Simulation summary

gas-phase abstraction by Cl from Al(N(CH3)2)3, giving Al(CH3NCH2)(N(CH3)2)2 + HCl | ωB97X-D3(BJ) | first product's Hirshfeld charge on aluminum: 0.59 e | length of the newly formed Cl–H bond in the second product: 1.28 Å | MBO of the newly formed Cl–H bond in product 2: 0.99 | Cl Hirshfeld charge (product 2): -0.13 e